First-principles data

We ran SevenNet-l3i5+D3(BJ) (machine-learned potential) on hexagonal PCl3 (P63, no. 173) and found that its C44 is 2.92 GPa and its Voigt-Reuss-Hill Poisson ratio ν_VRH is 0.317.